First-principles data

Cd4ZnTe5 (Imm2), -1% biaxial strain in the (001) plane by PET-OMAD-S (machine-learned potential) -> elastic strain energy 0.908 meV/atom, mean biaxial stress (tension positive) -0.445 GPa
In₂GaSb₃ (Imm2), uniaxial ε_[010] = +1.6%, ε⊥ = 0 by DFT (PBEsol) -> elastic strain energy 1.593 meV/atom, uniaxial stress (+ tensile, − compressive) 1.286 GPa
Be₂Hf₂AlSb (P6̄m2), (0001)-plane biaxial strain: -1.6% by PET-OMAD-S (machine-learned potential) -> elastic strain energy 5.135 meV/atom, mean biaxial stress (tension positive) -3.384 GPa
RuAgO3 (Fd-3m), +1.5% uniaxial strain along [111] by PET-OMAD-S (machine-learned potential) -> elastic strain energy 1.624 meV/atom, uniaxial stress (+ tensile, − compressive) 2.800 GPa
Ga4TeSeS2, sheet, +4% biaxial strain in its plane by DFT-LDA -> elastic strain energy 26.69 meV/atom, avg. in-plane σ2D (tension > 0) 3.274 N/m
MoS2, sheet, +1% uniaxial strain along a shortest lattice vector by DFT (PBE) -> elastic strain energy 1.087 meV/atom, σ2D (uniaxial, tensile positive) 1.187 N/m
InGaSe2 (I222), +2.4% biaxial strain in the (001) plane by DFT (r2SCAN) -> elastic strain energy 5.614 meV/atom, mean biaxial stress (tension positive) 1.451 GPa
TiSn3S4Se4 (C2/m), -2.4% uniaxial strain along [001] by DFT (r2SCAN) -> elastic strain energy 4.036 meV/atom, uniaxial stress (+ tensile, − compressive) -2.121 GPa
SnSSe (P-3m1), +1% biaxial strain in the (0001) plane by PET-MAD-S 1.6+D3(BJ) (machine-learned potential) -> elastic strain energy 2.199 meV/atom, mean biaxial stress (tension positive) 1.411 GPa
rhombohedral BaTiO3 (R3m), +1.5% biaxial strain in the (0001) plane by rigid-ion Morse (force field) (remark: doubtful) -> elastic strain energy 6.524 meV/atom, mean biaxial stress (tension positive) 5.295 GPa
rubidium iron molybdate (P3̄m1), uniaxial ε_[11̄00] = +3%, ε⊥ = 0 by PET-OMat-S (machine-learned potential) -> elastic strain energy 4.946 meV/atom, uniaxial stress (+ tensile, − compressive) 2.739 GPa
Ga2InN3 (P-3m1), -1% uniaxial strain along [11-20] by PET-OMat-S+D3(BJ) (machine-learned potential) -> elastic strain energy 1.002 meV/atom, uniaxial stress (+ tensile, − compressive) -3.108 GPa
Ga₆P₅As (P3m1), (0001)-plane biaxial strain: +2% by DFT (PBE) -> elastic strain energy 9.034 meV/atom, mean biaxial stress (tension positive) 3.283 GPa
rutile MoO2 (P42/mnm), +3.6% uniaxial strain along [001] by CHGNet 0.3.0 (machine-learned potential) -> elastic strain energy 7.173 meV/atom, uniaxial stress (+ tensile, − compressive) 4.740 GPa
Li₂NiMn₃O₈ (R3̄m), (0001)-plane biaxial strain: +1% by LDA+U (remark: not the ground state; doubtful: it includes the strain energy of another functional's geometry) -> elastic strain energy 6.862 meV/atom
Sb2Se2Te (R3m), +1.5% biaxial strain in the (0001) plane by PBE+D3(BJ) -> elastic strain energy 3.163 meV/atom, mean biaxial stress (tension positive) 1.215 GPa